C49-titanium disilicide was studied in RPBE (remark: not checked against measurements), where its Fermi surface area (both spin channels included) equals 12.9 Å⁻², its average Fermi velocity equals 4.73 ×10⁵ m/s and its electronic density of states at the Fermi energy, N(E_F) equals 0.265 states/(eV atom).